Computed values

Rb2NaZnF6 in Fm-3m
functional: HSE
remark: without LO-TO splitting
highest Γ-point phonon frequency: 434 cm-1

LiIrBi2O6 in R3
functional: PET-OMat-S (machine-learned potential)
remark: without LO-TO splitting
highest Γ-point phonon frequency: 600 cm-1

BiOF in P63mc
functional: r2SCAN+D3(BJ)-ATM
remark: without LO-TO splitting
highest Γ-point phonon frequency: 440 cm-1

Cu7Ag in Fm-3m
functional: HSE12s
remark: without LO-TO splitting
highest Γ-point phonon frequency: 232 cm-1

YPd in Cmcm, -2.4% uniaxial strain along [010]
functional: HSE
remark: without LO-TO splitting
highest Γ-point phonon frequency: 178 cm-1

MoNi2Ga in P4/mmm
functional: HSE
remark: without LO-TO splitting
highest Γ-point phonon frequency: 248 cm-1

EuAg3Ga in I4mm
functional: PET-OMat-S (machine-learned potential)
remark: doubtful: it relaxed to a cell whose proportions differ from the given one's by over 8%; without LO-TO splitting
highest Γ-point phonon frequency: 192 cm-1

TiCuZnAl in Pmmm, on the lattice of TiAuZnAl
functional: LDA
remark: without LO-TO splitting
highest Γ-point phonon frequency: 333 cm-1

Sn3Te2Se in R32
functional: HISS
remark: without LO-TO splitting
highest Γ-point phonon frequency: 100 cm-1

CrIrTe in Cmcm, +2.4% shear, axes [010] and [001]
functional: r2SCAN+D3(BJ)
remark: without LO-TO splitting
highest Γ-point phonon frequency: 350 cm-1

SiF4 in I-43m, under 6 GPa pressure
functional: PET-MAD-S 1.6+D3(BJ) (machine-learned potential)
remark: without LO-TO splitting
highest Γ-point phonon frequency: 978 cm-1

CdInGaSe2Te2 in C2, under 2 GPa pressure
functional: r²SCAN
remark: without LO-TO splitting
highest Γ-point phonon frequency: 245 cm-1